DFT (r2SCAN) run on In4AuPd15 (P4/mmm) finished: density of states N(E) averaged over approximately EF ± 0.4 eV = 0.761 states/eV per atom
SOGGA run on In2Au2Ni3 (R-3m), In-site Ga (GaIn), dopant: Ga, 12.5% finished: density of states N(E) averaged over approximately EF ± 0.4 eV = 0.588 states/eV per atom
r²SCAN+SOC run on Sc9SbGe6 (P-31m), far pair finished: density of states N(E) averaged over approximately EF ± 0.4 eV = 0.606 states/eV per atom
MVS run on SrLa2AlO (P4/mmm) finished: density of states N(E) averaged over approximately EF ± 0.4 eV = 0.449 states/eV per atom
r²SCAN+D3(BJ)-ATM run on IrSn (P-3m1), Be substituting for Ir, 1 in 18 finished: density of states N(E) averaged over approximately EF ± 0.4 eV = 0.409 states/eV per atom
DFT-PBEsol run on Rh2Sc3Mg3 (P-62m) finished: density of states N(E) averaged over approximately EF ± 0.4 eV = 0.744 states/eV per atom
MVS run on Y8P3Se4S (R-3m), neutral P self-interstitial (P_i), 32-site supercell finished: density of states N(E) averaged over approximately EF ± 0.4 eV = 0.251 states/eV per atom
hybrid DFT (HSE06) run on SnGe3Si (R3m), P substituting for Sn (site 1 of 2), 1 in 6 finished: density of states N(E) averaged over approximately EF ± 0.4 eV = 0.138 states/eV per atom
DFT (r2SCAN) run on AgIrCa2C (P4/mmm), Ag-site Pt (PtAg), on 1 of 6 sublattice sites finished: density of states N(E) averaged over approximately EF ± 0.4 eV = 0.330 states/eV per atom
DFT (r2SCAN) run on SnIn4 (C2/m), Sn-site Pb (PbSn), on 1 of 6 sublattice sites finished: density of states N(E) averaged over approximately EF ± 0.4 eV = 0.444 states/eV per atom
GFN1-xTB (tight binding) run on NiAs-type titanium(II) sulfide finished: density of states N(E) averaged over approximately EF ± 0.4 eV = 3.246 states/eV per atom
DFT (LDA) run on GaCu8SiGe (Imm2) finished: density of states N(E) averaged over approximately EF ± 0.4 eV = 0.267 states/eV per atom